Task: estimate the r2SCAN with half a core hole result for an O atom (of a hydroxyl; neighbours Ga at 1.95 Å (which has 4 O), Zn at 1.98 Å (4 O); H at 1.002 Å; 1.0 Å from the defect) at interstitial H (charge +1; as a hydroxyl; nearest metals Ga at 2.3 Å, Zn at 2.3 Å, Zn at 2.7 Å, Ga at 2.8 Å and In at 3.0 Å) in amorphous InGaZnO4 of low density (5.53 g/cm³) (remark: such values missed their lab check; a learned potential made the glass).
Answer: O K-edge onset energy relative to that of the same atom in the defect-free cell 1.21 eV and O K-edge XANES centroid shift (same atom, with defect minus without) 1.20 eV